r²SCAN gives rhombohedral AlCr$_3$VS$_8$ (No. 160) a splitting between the top valence band and the next same-spin band of 0.24 eV.
r2SCAN+U+rVV10 gives monoclinic HgFeO$_3$ (No. 11) a splitting between the top valence band and the next same-spin band of 0.02 eV.
r2SCAN+U gives Na3Zn2NiF9 (P-3m1) a splitting between the top valence band and the next same-spin band of 0.21 eV.
r²SCAN gives RbTlIrF6 (P-31c) a splitting between the top valence band and the next same-spin band of 0.05 eV.
r2SCAN+rVV10 gives orthorhombic CHCuN$_7$ (No. 19) a splitting between the top valence band and the next same-spin band of 0.00 eV.
r2SCAN+rVV10 predicts that monoclinic Tl$_2$ReI$_2$Cl$_4$ (No. 12) has a splitting between the top valence band and the next same-spin band of 0.00 eV.
r2SCAN+rVV10 gives monoclinic C$_{12}$H$_{10}$Co$_2$O$_{11}$S$_2$ (No. 15) a splitting between the top valence band and the next same-spin band of 0.00 eV and an energy distance to the opposite-spin VBM of 0.60 eV.
r2SCAN+U gives cubic Fr$_2$NaCeI$_6$ (No. 225) a splitting between the top valence band and the next same-spin band of 0.54 eV and an energy distance to the opposite-spin VBM of 0.55 eV.
r2SCAN+U predicts that monoclinic Y$_2$NiGeO$_6$ (No. 14) has a splitting between the top valence band and the next same-spin band of 0.01 eV.
r2SCAN+U predicts that Mn2HfGe4O12 (P4/nbm) has a splitting between the top valence band and the next same-spin band of 0.00 eV.
r²SCAN predicts that RbCuPdF5 (Pnma) has a splitting between the top valence band and the next same-spin band of 0.00 eV.
r²SCAN predicts that trigonal Ba$_3$Cr$_2$H$_{12}$ (No. 164) has a splitting between the top valence band and the next same-spin band of 0.00 eV.